Calculated properties

r2SCAN run on NiIr2 (Immm), dilute limit of Ta doping finished: dissolution energy of tantalum = -2.23 eV, Ta solution enthalpy at saturation = 0.77 eV, ΔV per Ta atom = 3.0 Å3, binding energy E_b of the Ta–vacancy pair = -0.04 eV